| formula | system | functional | result |
|---|---|---|---|
| gaseous BCl(NMe3) | name: chloro(trimethylamine)boron | ωB97M-V//ωB97X-D3(BJ) | proportion of B 2s character in the vertically ionised molecular orbital 42 %; proportion of B 2p character in the vertically ionised molecular orbital 33 %; proportion of Cl 3p character in the vertically ionised molecular orbital 9 %; contribution from outside the free atoms' occupied shells to the orbital emptied by vertical ionisation 5 %; RMS radius of the orbital vacated by vertical ionization 1.6 Å |
| gaseous BI | name: boron monoiodide | ωB97M-V//ωB97X-D3(BJ) | proportion of B 2s character in the vertically ionised molecular orbital 45 %; proportion of B 2p character in the vertically ionised molecular orbital 26 %; proportion of I 5p character in the vertically ionised molecular orbital 24 %; contribution from outside the free atoms' occupied shells to the orbital emptied by vertical ionisation 5 %; RMS radius of the orbital vacated by vertical ionization 1.7 Å |
| gaseous BF(OH) | name: fluoro(hydroxo)boron | ωB97M-V//ωB97X-D3(BJ) | proportion of B 2s character in the vertically ionised molecular orbital 42 %; proportion of B 2p character in the vertically ionised molecular orbital 28 %; proportion of O 2p character in the vertically ionised molecular orbital 12 %; proportion of F 2p character in the vertically ionised molecular orbital 8 %; contribution from outside the free atoms' occupied shells to the orbital emptied by vertical ionisation 10 %; RMS radius of the orbital vacated by vertical ionization 1.4 Å |